Computed values

With DFT-r2SCAN, we obtain for Hf7Ti2Se [P-6m2] a magnetization M of 0.0 Bohr magnetons per atom.

Calculations on Cs4AgBi [I41/amd] with DFT-PBE yield a magnetization M of 0.0 Bohr magnetons per atom.

Calculations on CrNiGe [Pnma] with DFT-r2SCAN yield a magnetization M of 0.0 Bohr magnetons per atom.

With r2SCAN+U, we obtain for orthorhombic CsMnO2(OH) [Cmcm, No. 63] a magnetization M of 0.0 Bohr magnetons per atom.

With DFT-r2SCAN, we obtain for rhombohedral AgOsO3 [R-3c, No. 167] a magnetization M of 0.0 Bohr magnetons per atom.

Calculations on tetragonal SrAu2Be2 [I4/mmm, No. 139] with DFT-r2SCAN yield a magnetization M of 0.0 Bohr magnetons per atom.

Calculations on SbAsF6 [R3m] with r2SCAN+D4 yield a magnetization M of 0.0 Bohr magnetons per atom.

Calculations on cubic K2NaAlF6 [Fm-3m, No. 225] with DFT-r2SCAN yield a magnetization M of 0.0 Bohr magnetons per atom.

Calculations on monoclinic CaB2O4 [C2/c, No. 15] with DFT-PBE yield a magnetization M of 0.0 Bohr magnetons per atom.

Calculations on tetragonal K2MnCl2F4 [I4/mmm, No. 139] with r2SCAN+U (remark: the magnetic order is undecided) yield a magnetization M of 0.3 Bohr magnetons per atom.

Calculations on MoOsIr [P21/m] with DFT-r2SCAN yield a magnetization M of 0.0 Bohr magnetons per atom.

Calculations on orthorhombic WGaB [Cmcm, No. 63] with DFT-r2SCAN yield a magnetization M of 0.0 Bohr magnetons per atom.

Calculations on tetragonal LuHf2Pt3Sn3 [I-4m2, No. 119] with DFT-PBE yield a magnetization M of 0.0 Bohr magnetons per atom.

With r2SCAN+U, we obtain for CsMn3O4 [P-62c] a magnetization M of 0.5 Bohr magnetons per atom.

Calculations on rhombohedral NiAl(BO3)(CO3) [R-3, No. 148] with DFT-r2SCAN (remark: the magnetic order is undecided) yield a magnetization M of 0.0 Bohr magnetons per atom.

With DFT-PBEsol, we obtain for cubic ZnTe [F-43m, No. 216] a magnetization M of 0.0 Bohr magnetons per atom.